Simulation summary

According to optB86b-vdW on r2SCAN geometries, niobium diffusion by exchange with a vacancy in cubic intermetallic IrAl (Pm-3m) (replacing iridium, with an iridium-site vacancy as its partner) (remark: the same calculation in r2SCAN missed its lab check; an upper bound) has an activation energy of diffusion at a fixed vacancy concentration of 4.57 eV. According to RPBE on r2SCAN geometries, antimony diffusion by exchange with a vacancy in tetragonal CNTi2 (I41/amd) (ordered compound, not a random alloy, X_Ti–V_Ti pair (X = migrating atom)) (remark: the same calculation in r2SCAN missed its lab check) has an activation energy of diffusion at a fixed vacancy concentration of 3.70 eV.